DFT results

When unstrained SiC (α, P63mc) is measured, the electron mass is 0.62 m_e (weighted average over directions). rev-vdW-DF2 gives 2H-silicon carbide (No. 186) (uniaxial [11-20] strain of -1.5%) an electron effective mass of 0.35 m₀. PBEsol gives Co₂PtNi₂ (No. 160) ((11-20) in-plane biaxial strain of +1.2%) a lattice strain perpendicular to the (11-20) planes of -0.734 %. PBE gives InGaAl2N4 (P3m1) (-2% biaxial strain in the (0001) plane) an electron effective mass of 0.20 m₀. PBE+U gives EuPt3As (P4/nmm) a net magnetization of 1.39 μB per atom. PET-OMat-S (machine-learned potential) predicts that ordered W₀.₅Mo₀.₅N (No. 164) has a compression modulus of 351 GPa. HSE06 gives a 2D sheet of NaF₂ a theoretical energy gap of 0.00 eV. HSE06@PBE predicts that WSTe (No. 160) has a theoretical energy gap of 1.05 eV. PET-MAD-S 1.6 (machine-learned potential) gives Ta₂Nb₅VN₈ (No. 156) (remark: without LO-TO splitting) a highest phonon wavenumber at q = 0 (without LO–TO splitting) of 678 1/cm. PBEsol gives CaZnAsI (Pmm2) an a-axis length of 4.284 angstrom, a cell parameter along the b axis of 4.771 angstrom, a lattice parameter c of 6.635 angstrom, a theoretical density of 3.763 g/cc and a mean nearest-neighbour distance of 2.648 angstrom. vdW-DF-cx gives Pb₂BiTaO₆ (No. 148) a formation energy from the elements of -2.00 eV atom⁻¹. PBEsol gives Mg₄SSeTe₂ (No. 1) a formation energy from the elements of -1.04 eV atom⁻¹. PBEsol predicts that ZrHfInC (No. 187) has a formation energy from the elements of -0.79 eV atom⁻¹.